First-principles data

Task: estimate the r2SCAN ΔSCF on r2SCAN+rVV10 geometries result for a surface Hf atom (bonded to 5 O; 1.9 Å below the surface's top heavy atom; one of 3 alike) of bare, unpassivated amorphous HfO2 (remark: its lab check passed, but had no case like this; one small patch, and a learned potential made the glass; less sure for a transition metal in a compound).
Answer: core-level Hf 4f7/2 binding-energy shift (relative to the substrate's own line) 0.17 eV, initial-state part of the Hf 4f7/2 shift (relative to the substrate's own line) -0.02 eV and final-state (screening) part of the Hf 4f7/2 shift (relative to the substrate's own line) 0.19 eV

Q: What does r2SCAN ΔSCF on r2SCAN+rVV10 geometries give for a Hf atom (in ClHHfO; bonded to O and Cl, and to 3 O of the surface) of the adsorbed product of the step (O)2HfCl2* + H2O → (O)2HfCl(OH)* + HCl (earlier: HfCl4 binds at O-H and loses Cl as HCl, then the grafted group loses Cl as HCl to another O-H) on SiO2 (amorphous, 4.1 surface OH per nm²) (θ = 0.69 nm⁻²) (remark: not checked against measurements; one small patch, and a learned potential made the glass; the surface is metastable, as it has a lower form; the product may have lower forms; less sure for a transition metal in a compound)?
A: The core-level Hf 4f7/2 binding-energy shift (relative to Hf bonded to 4 Cl in gaseous HfCl4) is -1.19 eV, the initial-state part of the Hf 4f7/2 shift (relative to Hf bonded to 4 Cl in gaseous HfCl4) is -0.95 eV and the final-state (screening) part of the Hf 4f7/2 shift (relative to Hf bonded to 4 Cl in gaseous HfCl4) is -0.24 eV.